We ran DFT (PBEsol) on As1 Li1 Sr1 (space group P6_3/mmc) (remark: doubtful) and found that its average electronic part of the relative permittivity is 9.128 and its n∞ (orientational average) is 3.021. When Cd1 Mg2 Te6 Zn3 (space group P3m1) is calculated with DFT (PBEsol), the electron effective mass m* is 0.10 m_e. When BeCu2BrCl3 (space group Cm) is calculated with GFN1-xTB (tight binding) (remark: without LO-TO splitting), the highest phonon wavenumber at q = 0 (without LO–TO splitting) is 560 1/cm. We ran r²SCAN+SOC on ordered Hf0.5Zr1.5Cu (space group P4mm) and found that its V/N is 19 Å^3/atom. When strontium disulfide (space group I4/mcm) is calculated with DFT (PBEsol), the lowest zone-center optical phonon frequency (negative if imaginary) is 44.58 1/cm, the directionally averaged lattice thermal conductivity κL at 300 K is 4.256 W m⁻¹ K⁻¹, the 300 K lattice thermal conductivity (LTC) transverse to the c axis is 4.312 W m⁻¹ K⁻¹, the lattice thermal conductivity κL along c at 300 K is 4.143 W m⁻¹ K⁻¹ and the mean κ_lat of the monoisotopic crystal at T = 300 K is 4.278 W m⁻¹ K⁻¹. When As1 Br1 Zn2 (space group I-42d) is calculated with r²SCAN+D3(BJ), the mh* (harmonic average over directions) is 0.705 m_e. When Bi1 Cu3 Te4 (space group C2/m) is calculated with hybrid DFT (HSE06), the E_f is -0.1 eV/atom. When Cr1 Ta5 (space group P4/mmm) is calculated with DFT (r2SCAN), the lowest zone-center optical phonon frequency (negative if imaginary) is 40.46 1/cm. We ran DFT (PBEsol) on Au1 O3 Ta1 (space group R-3c) (lattice fixed to that of AgTaO3) (remark: without LO-TO splitting) and found that its highest phonon wavenumber at q = 0 (without LO–TO splitting) is 864 1/cm. We ran DFT (PBEsol) on ordered Ga0.6In0.4As0.8Sb0.2 (space group Imm2) and found that its V/N is 26 Å^3/atom. We ran r²SCAN-L on Ir1 Mn1 Ni1 Ti1 (space group Pmmm) (remark: not the ground state) and found that its net spin moment is 0.9 μB/atom. We ran hybrid DFT (HSE06) on Ga1 Mg2 Si1 (space group Amm2) and found that its transverse acoustic velocity vT in polycrystalline form is 3.273 km/s and its elastic-constant Debye temperature TD is 403.6 K. We ran hybrid DFT (HSE06) on As1 In6 N1 P4 (space group R3) and found that its V/N is 24 Å^3/atom. When O9 Sn1 Sr3 Ti2 (space group P-3m1) (uniaxial ε_[11-20] = -3.6%, ε⊥ = 0) is calculated with evGW@r²SCAN, the calculated band gap is 5.4 eV. When Al8 Ba1 Sc3 (space group P3m1) is calculated with PET-OMat-S (machine-learned potential), the V/N is 20 Å^3/atom. We ran AM05 on La3 O1 Sn1 (space group Pm-3m) ((001) biaxial strain, ε = -1.6%) and found that its V/N is 24 Å^3/atom.